Computed values

r²SCAN+rVV10 gives the reaction Si2H6(g) → SiH3* + SiH3* (dissociative adsorption; the two halves go to the two atoms of one dimer) at whichever two nearby dimer atoms give the lowest path (bare Ge and bare Ge) on clean Ge(001)-2×1 (2.56 nm² cell) a ZPE(TS) − ZPE(adsorbed state) of -0.07 eV, a zero-point energy correction to the transition-state energy relative to the separated reactants of -0.05 eV, a zero-point energy correction to the adsorption energy before reaction of 0.02 eV and a zero-point vibrational energy (ZPVE) correction to the reaction energy of the product relative to the separated reactants of 0.04 eV.
transition-state theory on r²SCAN+rVV10 predicts that the reaction Hf-N + NH3 → Hf-NH2 + H-N of one molecule with one Hf-N bond in Hf$_2$Si$_2$O$_5$N$_2$ in the amorphous state (at one 2.01 Å bond picked for a low transition state and for a low product, with the attacked Hf bonded to 4 O and 2 N, and the leaving N to 2 Si and 1 Hf at angles of 121° and 138° to the bond) (remark: not checked against measurements; a learned potential made the glass; other bonds change too; may be several orders of magnitude too high; the search is unsure in glasses with a metal; rough, as the saddle's unstable mode wasn't resolved; the attacked bond doesn't fully break; a higher saddle may lie on the way; no tunnelling or back reaction) has a log₁₀ of the pseudo-first-order rate constant per bond in s⁻¹, in equilibrium with gas at 1 bar and 25 °C of -5.9.